When the Σ59 (553)[1-10] symmetric tilt grain boundary in fcc Cu (elongated normal to the grain boundary at 0 K with transverse dimensions constrained, 50-site bicrystal of least width 2.5 Å, boundaries separated by 12 Å, 450 eV plane-wave cutoff, strain based on the clean bicrystal's length, positive values tensile) is calculated with RPBE, the normal stress at 0% strain is -0.1 GPa, the normal stress at 3% strain is 4.3 GPa, the normal stress at 6% strain is 7.2 GPa, the normal stress at 9% strain is 9.5 GPa and the normal stress at 9.75% strain is 9.3 GPa.